Simulation summary

[TASK] interstitial H near SiO2 on the (0001)/(000-1) faces of 4H-SiC, model 3, depth 1.2 Å in the amorphous SiO2 from interface 1 with the Si-face (0001) 4H-SiC, bonds to 1 C when charged +1, to 1 Si when charged -1 (remark: one site in one model; the same calculation in HSE06 missed its lab check): (+1/0) charge transition level above the VBM of 4H-SiC = 1.47 eV, (0/-1) charge transition level above the VBM of 4H-SiC = 2.08 eV